| crystal | space group | case | method | remark | result |
|---|---|---|---|---|---|
| Cd16Zn8TeSe16S7 | No. 6 | - | HSEsol | - | calculated band gap Eg 1.83 eV |
| Ca3Ag3In8 (100) surface | No. 71 | - | r2SCAN | - | H2 adsorption energy ΔE_ads in the molecular state from r2SCAN -0.11 eV |
| Ba2TbSbO6 | No. 225 | ion: Cu, by: interstitial, directions: 1 | a search for hops corrected in HSE06 (with a learned potential, which alone relaxed some or all structures) | - | lowest barrier to long-range interstitial Cu migration with the HSE06 hybrid functional 1.285 eV |
| InSnBi | Pnma | - | r2SCAN+rVV10 | - | mean formation energy of a set of vacancies 0.33 eV |
| LiIrO3 | No. 51 | without spin polarization | r2SCAN | - | ρ 7.98 g/cm3; cohesive energy 4.69 eV per atom; density of states at the Fermi level 0.509 per eV per atom |
| Ca8La8Fe8Sn7SiO48 | No. 1 | - | r2SCAN+U | - | shear modulus μ 81 GPa; Young modulus 211 GPa |
| Zr2Ti3Os | R-3m | (10-11) surface | r2SCAN | - | surface energy γ 2.21 J/m^2 |
| ZrAl3-type Pd3In | I4/mmm | - | r2SCAN | - | volume 16.0 Å³/atom |
| Ba2CdP2 | Cmc21 | - | r2SCAN | - | incompressibility 41 GPa |
| In7VAs8S32 | No. 82 | - | r2SCAN+rVV10 | - | ΔHf -0.32 eV per atom |
| BaCu3Al2 | No. 63 | - | r2SCAN | - | ρ 5.64 g/cm3; formation energy with respect to competing phases 4 meV/atom; cohesive energy 3.74 eV per atom; density of states at the Fermi level 0.46 per eV per atom |
| Ag3TeS | P-1 | - | a search for surface states (r2SCAN+rVV10, from the crystal's gap and with no slab) | with no slab calculated | calculated surface electronic gap from a semilocal exchange-correlation functional 0.00 eV |
| Sr-gehlenite (Sr2Al2SiO7) | No. 35 | - | r2SCAN | - | volume 13.5 Å³/atom |
| Pt2ZnAl | P4/mmm | (001) surface | r2SCAN | - | surface energy γ 1.43 J/m^2 |
| Nb2FeCo3 | No. 194 | - | r2SCAN | - | net magnetization 0.00 μB/atom |
| TiFeP | No. 62 | - | r2SCAN | - | calculated band gap Eg 0.00 eV |